Computed values

crystal  symmetry  system  theory  remark  result
wurtzite GaN  -  O interstitial (Oᵢ), total magnetization (μB): 1 for q = -1, 0 for q = -2, metastable minimum for q = -1  HSE06  one charge is never the lowest (negative U)  (-1/-2) CTL above the VBM 1.79 eV; (-1/-2) CTL below the CBM 1.42 eV
splitting of CH₂NH₂* into CH₂* and NH₂* on the silicon-terminated (021) face of ZrSi₂ (c the shortest axis, b the longest)  -  -  harmonic transition-state theory on rev-vdW-DF2  this method missed its lab check on barriers  log10 kf(200 °C) in s⁻¹ -2.8; log10 kf(300 °C) in s⁻¹ 0.0; log10 kf(400 °C) in s⁻¹ 2.0; log10 of the reverse reaction rate per site in s⁻¹ at unit coverages and 300 °C -8.4
AgCl(100) surface  -  reaction Ag* + Cl* + Hacac(g) → Ag vacancy + Ag(acac)(g) + HCl(g) at a top Ag atom (originally bonded to 4 Cl), lateral cell area of 1.81 nm²  HSE06-D3(BJ)//r2SCAN+rVV10  r2SCAN+rVV10 missed its lab check on which materials etch; the whole slab distorted, so it may not be the real surface  overall reaction energy per atom removed 3.67 eV
dissociation of MoO(HCl)(NH₂)* into MoO(NH₂)* and HCl* on Mo/N-terminated β-Mo₂N(001)  -  -  harmonic transition-state theory on r2SCAN+rVV10//rev-vdW-DF2  the same calculation in rev-vdW-DF2 missed its lab check on barriers; only an estimate, as no saddle converged  log10 of the reverse reaction rate per site in s⁻¹ at unit coverages and 300 °C 4.4
the transition state of the gas-phase ligand exchange MoO2I2 + SiH(CH3)3 → MoH(O)2I + SiI(CH3)3  -  singlet path  ωB97X-D3(BJ)  -  bond-forming Si···I distance 2.84 Å; BO_Mayer(Si–I) of the forming bond 0.49
gaseous GaH2(NEt2)  -  name: (diethylamido)dihydridogallium  ωB97M-V without VV10//ωB97X-D3(BJ)  not checked against measurements  α_iso (static, electronic) 13.6 Å3
amorphous InGaZnO₄ with a low mass density of 5.24 g cm⁻³  -  In atom (bonded to 5 O; 3.60 Å from the defect) at an O vacancy (charge 0; the missing O was bonded to 1 In, 1 Ga and 1 Zn; nearest metals Ga at 1.5 Å, Zn at 1.7 Å, In at 2.3 Å, Zn at 3.0 Å and Zn at 3.2 Å)  r²SCAN  not checked against measurements; a learned potential made the glass; the structure isn't a minimum in HSE06; with the core hole its sign may differ  initial-state contribution to the In 1s binding energy shift from the average over In atoms in the defect-free film -0.06 eV; initial-state In 1s core-level shift (CLS) from the same atom's binding energy in the pristine structure -0.02 eV
amorphous SiO2 with 4.1 OH per nm²  -  reaction O-H* + Ru(EtCp)2 → O-Ru(EtCp)* + EtCpH (Ru(EtCp)2 = bis(ethylcyclopentadienyl)ruthenium) at a full inhibitor layer of pivalic acid (bound by tBuCOOH + OH* → C5H9O2* + H2O; 2.8 per nm²), 1.45 nm² cell  r2SCAN+rVV10  one patch of a glass that a learned potential made; the slab has a lower form  transition-state Bader charge of the reacting O atom -1.47 e; transition-state Bader charge of the reacting H atom 0.42 e; transition-state Bader charge of the reacting Ru atom 0.80 e; transition-state Bader charge of the reacting C atom -0.19 e
tetragonal TlCu₆S₄  I4/mmm, #139  DFT-r2SCAN optimised crystal structure  r2SCAN+SOC  -  mean Fermi velocity vF 2.50 ×10⁵ m/s
α-Al2O3  R-3c  interstitial O next to interstitial O, charge 0, atom: Al with 6 O at 1.80 to 2.10 Å, 1.8 Å from the defect  PBEsol ΔSCF on r2SCAN geometries  such values missed their lab check, which had only other elements  Al 2p binding energy shift with respect to the pristine bulk -0.41 eV
2H-MoSe2 (P63/mmc) with Nb on 4.17% of the Mo sites (6.7×10²⁰ cm⁻³)  -  bulk layered crystal, periodic array of neutral dopants, at the undoped r2SCAN+rVV10 lattice, no spin-orbit coupling  HSE06 on r2SCAN+rVV10 geometries  this method missed its lab check  optical effective mass m*_opt (undoped host, rigid bands, same hole concentration) 0.911 m_e; ħω_p (unscreened, undoped host in the RBA, equal hole density) 1.01 eV
NH2 adsorbed on Al/Ir-terminated IrAl(110)  -  -  optB88-vdW//rev-vdW-DF2  the same calculation in rev-vdW-DF2 missed its lab check  E_f (vs. NH₃(g), H₂(g)) -0.55 eV